Crystal  System  Theory  Remark  Activation energy for defect diffusion (charge +2, 100–400 °C) [eV]  log10 of the Arrhenius prefactor of the diffusivity in cm²/s for charge +2 between 100 and 400 °C
an O vacancy in amorphous Ga2O3  180-atom sample no. 8  r2SCAN + transition-state theory  a learned potential made the glass; not checked against measurements  1.29  -2.5